## zinc diphosphide in #33, at 5 GPa
hybrid DFT (HSE06) results
mean electron mass: 0.45 electron masses

## In₃Al₂B₃P₈ in #16, +2% biaxial strain in the (010) plane
DFT (r2SCAN) results
mean electron mass: 0.30 electron masses

## Y₂ScAlN₄ in #65
DFT (PBEsol) results
mean electron mass: 0.18 electron masses

## Mg2OS in I-42d
DFT (r2SCAN) results
mean electron mass: 0.29 electron masses